formula	case	functional	remark	log10 of the uptake rate on W(110) over that on hydroxylated SiC (150 °C)	log10 of the uptake rate on W(110) over that on hydroxylated SiC (250 °C)	log10 of the uptake rate on W(110) over that on hydroxylated SiC (350 °C)
bare W(110) versus 4H-SiC(0001), with one OH on each top Si atom	initial uptake of tetrakis(dimethylamido)hafnium with no inhibitor, precursor at 10 Pa	transition-state theory on optB88-vdW//r2SCAN+rVV10 (no better than guessing on published processes)	r2SCAN+rVV10 missed its lab check on sticking probabilities; first steps on ideal surfaces, not a film's selectivity; this approach missed its lab check on selectivity; uptake on W(110) may be too high; uptake on hydroxylated SiC may be too high	0.0	0.0	1.0